## 3.0×10²¹ cm⁻³ Cd-doped SiC (polytype 4H, P63mc, Si-site dopant fraction 6.25%), neutral dopants periodically arranged on hexagonal sites (4 C neighbors, symmetry 3m), undoped lattice constants from r2SCAN, SOC omitted
LAK on r2SCAN geometries results
remark: not checked against measurements; another form is close in energy, and other methods may prefer it
magnetic moment per dopant atom: 0.30 Bohr magnetons
local magnetic moment of Cd: 0.04 Bohr magnetons
contribution of Cd's neighbours to the magnetic moment: 0.15 Bohr magnetons